Computed values

[HSE06] gallium(III) arsenide, phosphorus at the gallium position, charge +1, spin 1/2, about C3v symmetry, nucleus: P with 4 As at 2.42 to 2.46 Å, part of the defect, 2.46 Å from the atom with the most spin (remark: the isotropic part lacks core polarization): smallest-magnitude principal value of the ³¹P hyperfine tensor = 2902 MHz, median-magnitude eigenvalue of A(³¹P) = 2902 MHz, largest-magnitude eigenvalue of A(³¹P) = 2938 MHz
[HSE06] α-Al2O3 (space group R-3c), P on Al's site, charge -1, spin 1/2, about C3 symmetry, nucleus: P with 3 O at 1.88 to 1.90 Å, part of the defect and with the most spin (remark: the isotropic part lacks core polarization): smallest-magnitude principal value of the ³¹P hyperfine tensor = 441 MHz, median-magnitude eigenvalue of A(³¹P) = -569 MHz, largest-magnitude eigenvalue of A(³¹P) = -569 MHz
[HSE06] m-hafnia, phosphorus at the hafnium position, charge 0, spin 1/2, about C1 symmetry, nucleus: P with 3 O at 1.57 to 1.59 Å, part of the defect and with the most spin (remark: this charge is never the stable one; the isotropic part lacks core polarization): smallest-magnitude principal value of the ³¹P hyperfine tensor = 3204 MHz, median-magnitude eigenvalue of A(³¹P) = 3208 MHz, largest-magnitude eigenvalue of A(³¹P) = 3778 MHz
[HSE06] gallium(III) phosphide, gallium vacancy, charge -1, spin 1, about C3v symmetry, nucleus: P with 4 Ga at 2.36 to 2.37 Å, 3.91 Å from the atom with the most spin, mean of 3 alike (remark: the isotropic part lacks core polarization): smallest-magnitude principal value of the ³¹P hyperfine tensor = 4.04 MHz, median-magnitude eigenvalue of A(³¹P) = 4.27 MHz, largest-magnitude eigenvalue of A(³¹P) = 21.6 MHz
[HSE06] α-quartz silicon dioxide (space group #154), defect pair of phosphorus at the silicon position and fluorine at the oxygen position, charge -1, spin 1/2, about C1 symmetry, nucleus: P with 3 O at 1.62 to 1.74 Å and 1 Si at 2.47 Å, part of the defect and with the most spin (remark: this charge is never the stable one; the isotropic part lacks core polarization): smallest-magnitude principal value of the ³¹P hyperfine tensor = 675 MHz, median-magnitude eigenvalue of A(³¹P) = 718 MHz, largest-magnitude eigenvalue of A(³¹P) = 1061 MHz
[HSE06] 4H-silicon carbide (space group #186), defect pair of a carbon self-interstitial and phosphorus at the silicon position, 4H polytype, charge +1, spin 1, on the hexagonal site of Si, about Cs symmetry, nucleus: P with 4 C at 1.70 to 1.82 Å, part of the defect, 2.61 Å from the atom with the most spin (remark: the isotropic part lacks core polarization): smallest-magnitude principal value of the ³¹P hyperfine tensor = 145 MHz, median-magnitude eigenvalue of A(³¹P) = 150 MHz, largest-magnitude eigenvalue of A(³¹P) = 178 MHz
[HSE06] zinc-blende InP (space group F-43m), vacancy of In, charge -1, spin 1, about C2v symmetry, nucleus: P with 3 In at 2.56 Å, with the most spin, mean of 2 alike (remark: a lower, rearranged state exists; the ground state is unsure; the isotropic part lacks core polarization): smallest-magnitude principal value of the ³¹P hyperfine tensor = 29.5 MHz, median-magnitude eigenvalue of A(³¹P) = 31.2 MHz, largest-magnitude eigenvalue of A(³¹P) = 382 MHz
[HSE06] magnesia, phosphorus at the oxygen position, charge 0, spin 1/2, about D3d symmetry, nucleus: P with 6 Mg at 2.31 Å, part of the defect and with the most spin (remark: the isotropic part lacks core polarization): smallest-magnitude principal value of the ³¹P hyperfine tensor = -251 MHz, median-magnitude eigenvalue of A(³¹P) = -251 MHz, largest-magnitude eigenvalue of A(³¹P) = 513 MHz
[HSE06] beta-silicon nitride (space group #176), phosphorus at the nitrogen position, charge -1, spin 1/2, on the N site with 3 Si at a mean 1.74 Å, about C1 symmetry, nucleus: P with 3 Si at 2.08 to 2.18 Å, part of the defect, 2.18 Å from the atom with the most spin (remark: this charge is never the stable one; the isotropic part lacks core polarization): smallest-magnitude principal value of the ³¹P hyperfine tensor = 15.4 MHz, median-magnitude eigenvalue of A(³¹P) = 15.9 MHz, largest-magnitude eigenvalue of A(³¹P) = 22.3 MHz
[HSE06] zircon-type hafnium orthosilicate, phosphorus at the silicon position, charge -2, spin 1/2, about C1 symmetry, nucleus: P with 3 O at 1.66 to 1.80 Å and 1 Si at 2.44 Å, part of the defect and with the most spin (remark: this charge is never the stable one; the isotropic part lacks core polarization): smallest-magnitude principal value of the ³¹P hyperfine tensor = 1674 MHz, median-magnitude eigenvalue of A(³¹P) = 1702 MHz, largest-magnitude eigenvalue of A(³¹P) = 2252 MHz